Computed values

[MGGAC] Ba3CdO4 (#65), on the lattice of Ba3SrO4: electron effective mass = 0.37 m₀
[AM05] Sc2S2Te (#71), +3% biaxial strain in the (001) plane: electron effective mass = 0.57 m₀
[HISS] CdSnO2 (#25), at 4 GPa: electron effective mass = 0.30 m₀
[DFT-LDA] CF5NS2 (#2): electron effective mass = 4.96 m₀
[DFT (PBEsol)] NaNbTe2 (P-6m2): electron effective mass = 0.43 m₀
[DFT (PBEsol)] Ba3SrGe2O8 (#38), +1.5% shear strain between [100] and [010]: electron effective mass = 0.42 m₀
[optB88-vdW] In4Al2P3As3 (#156): electron effective mass = 0.05 m₀
[r2SCAN meta-GGA] NaLi3O4 (P1), P1 order: electron effective mass = 1.05 m₀
[DFT (PBEsol)] Zn2CdSe3 (Cmc21), on the lattice of Zn2CdS3: electron effective mass = 0.11 m₀
[BLYP] Cs2NbO3F (#107), on the lattice of Rb2NbO3F (remark: doubtful): electron effective mass = 0.45 m₀
[DFT (PBEsol)] strontium orthogermanate (#70), +1.6% uniaxial strain along [100]: electron effective mass = 0.39 m₀
[rev-vdW-DF2] ScSb3Se4Te2 (Cm), -3% uniaxial strain along [010]: electron effective mass = 0.29 m₀
[r2SCAN+D3(BJ)] SeOH2 (#29), at 4.5 GPa: electron effective mass = 0.34 m₀
[rVV10] C3Cl3N3 (#15), at 4 GPa: electron effective mass = 2.19 m₀
[DFT (PBEsol)] yttrium digermanate (#15): electron effective mass = 0.45 m₀
[SCAN] CsLuCdS3 (#63): electron effective mass = 0.58 m₀
[r2SCAN meta-GGA] Ag2HfS2Se (#12) (remark: doubtful): electron effective mass = 2.33 m₀
[r2SCAN meta-GGA] Y6ScInN8 (P2/m), +1.6% uniaxial strain along [100]: electron effective mass = 0.27 m₀
[DFT (PBEsol)] Rb2PdS2 (#36): electron effective mass = 0.75 m₀
[r2SCAN meta-GGA] alpha-SnS (Pnma): electron effective mass = 0.28 m₀ [measured: electron mass = 0.45 m_e (orthorhombic, density-of-states)]
[HSE06 hybrid DFT] LiNbO3-type zinc metagermanate: electron effective mass = 0.27 m₀
[DFT (PBEsol)] Rb2MoOCl5 (#107) (remark: doubtful): electron effective mass = 1.68 m₀
[DFT (PBEsol)] C4Si (#160), -1.2% uniaxial strain along [0001]: electron effective mass = 0.42 m₀
[DFT-LDA] SrLaF5 (#123): electron effective mass = 0.72 m₀
[sX-LDA] LiVRhTl (#216), on the lattice of LiTaRhTl: electron effective mass = 3.14 m₀
[rSCAN] shcherbinaite (divanadium pentoxide): electron effective mass = 2.73 m₀
[r2SCAN+SOC] Ga4Al3P4As3 (Imm2): electron effective mass = 0.39 m₀
[r2SCAN+D3(BJ)] orthorhombic barium indium oxide, +1% uniaxial strain along [010]: electron effective mass = 0.27 m₀
[AM05] InAlPAs (#156): electron effective mass = 0.09 m₀
[DFT (PBEsol)] BaHfN2 (#129) (remark: doubtful): electron effective mass = 0.27 m₀
[DFT (PBEsol)] Cs2NaYbF6 (#225): electron effective mass = 0.44 m₀
[DFT (PBEsol)] Cs3KRb2Te6 (#44): electron effective mass = 0.31 m₀